First-principles data

Calculations on NaSmSe₂ (R-3m) with r2SCAN+rVV10 yield a shortest Sm–Se bond length of 2.92 angstrom and a shortest Na–Se bond length of 3.02 angstrom.
With r2SCAN meta-GGA, we obtain for RbGeIO₆ (P312) (remark: signs depend on the cell's orientation) an electronic part of the linear electro-optic coefficient r22 of 0.47 pm/V and an electronic part of the linear electro-optic coefficient r41 of 0.00 pm/V.